Computed values

monoclinic HfO₂, Al_Hf–S_O complex, O site (3 × Hf, 2.04–2.14 Å), q = +3 by r2SCAN => Bader charge of Hf (one atom 3.7 Å from the defect's centre, the higher in value of 2 sorts there) 2.68 e, Bader charge of O (one atom 3.8 Å from the defect's centre) -1.36 e, Bader charge of O (one atom 5.6 Å from the defect's centre) -1.32 e
Ru-site Hf in amorphous Ru₅₀Zr₅₀, site average by r2SCAN (remark: a learned potential made the glass) => Bader charge of Hf 0.85 e, Bader volume of Hf 17.1 Å³, magnetic moment of Hf 0 μB, distance from Hf to its nearest atom 2.55 Å
bare Ge(100), with buckled dimers (p(2×2)), Hf atom (bonded to 3 N and 5 C, and to Ge of the surface) of intact adsorbed HfCp(NMe2)3, coverage 0.78 per nm² by r2SCAN on r2SCAN+rVV10 geometries (remark: partly dissociated, with a bond stretched by over 18%) => Bader charge of Hf (ground state) 2.20 e
TaSi₂ [P6₂22, #180], Hf_Si center by r2SCAN => Bader charge of Hf 1.21 e, magnetic moment of Hf 0 μB, relaxation volume 11.4 Å³, shortest Hf-Si distance 2.67 Å, shortest Hf-Ta distance 2.73 Å
Ni₂Al₃ [P3̄m1, #164], hafnium diffusion via vacancies, substitutional on the Al site, paired with V_Al by r2SCAN => Bader charge of Hf (at the transition state) 1.50 e, magnetic moment of Hf (at the transition state) 0 μB, relaxation volume (at the transition state) 6.2 Å³, shortest Hf-Ni distance (at the transition state) 2.47 Å, shortest Hf-Al distance (at the transition state) 2.84 Å
Ru-site Hf in amorphous Ru₄₆W₂₈N₂₆, site average by r2SCAN (remark: a learned potential made the glass) => Bader charge of Hf 1.73 e, Bader volume of Hf 11.9 Å³, magnetic moment of Hf 0 μB, distance from Hf to its nearest atom 2.09 Å
Mo₃Si [Pm3̄n, #223], Hf_Mo center by r2SCAN => Bader charge of Hf 1.23 e, magnetic moment of Hf 0 μB, relaxation volume 4.6 Å³, shortest Hf-Mo distance 2.49 Å, shortest Hf-Si distance 2.75 Å
HfSiO4 [I41/amd], vacancy of O next to interstitial H, charge -1, atom: Hf with 1 H at 1.92 Å and 7 O at 2.15 to 2.53 Å, 1.8 Å from the defect by r2SCAN (remark: the vacancy's electrons may be shared out unevenly) => Bader charge of Hf (ground state) 2.50 e, change in the Bader charge of Hf (from the perfect crystal) -0.24 e
Re [P6₃/mmc, #194], hafnium diffusion via vacancies, substitutional on the Re site, paired with V_Re by r2SCAN => Bader charge of Hf (in the lowest state) 1.49 e, magnetic moment of Hf (in the lowest state) 0 μB, relaxation volume (in the lowest state) 0.7 Å³, shortest Hf-Re distance (in the lowest state) 2.68 Å
amorphous SiO₂ surface at a coverage of 4.1 F atoms per nm², Hf atom (bonded to 11 C and O, and to F of the surface) of intact adsorbed Hf(MeCp)2Me(OMe), areal coverage of 0.69 per square nanometer by r2SCAN on r2SCAN+rVV10 geometries (remark: one small patch, and a learned potential made the glass; the surface is metastable, as it has a lower form; partly dissociated, with a bond stretched by over 18%) => Bader charge of Hf (ground state) 2.20 e, Bader charge of Hf (with the core hole, counting its charge) 2.09 e, adsorbate's gain of Bader electrons with the core hole (which overstates the charge transfer) 0.10
Hf atom inserted into amorphous InGaZnO₄, charge q = +4, average of all cells by r2SCAN (remark: a learned potential made the glass) => Bader charge of Hf (at the transition state of migration) 2.63 e, net spin moment (at the transition state of migration) 0.0 μB, distance from Hf to its nearest atom (at the transition state of migration) 1.96 Å, strain energy of the glass (at the transition state of migration) 10.37 eV
W-site Hf in amorphous W₄N, site average by r2SCAN (remark: a learned potential made the glass) => Bader charge of Hf 1.38 e, Bader volume of Hf 12.9 Å³, magnetic moment of Hf 0 μB, distance from Hf to its nearest atom 2.43 Å
Hf atom inserted into amorphous Ru₈₀P₂₀, initially placed in the largest voids and relaxed, averaged over sites by r2SCAN (remark: a learned potential made the glass) => Bader charge of Hf (at rest) 1.72 e, Bader volume of Hf (at rest) 11.9 Å³, magnetic moment of Hf (at rest) 0 μB, distance from Hf to its nearest atom (at rest) 2.65 Å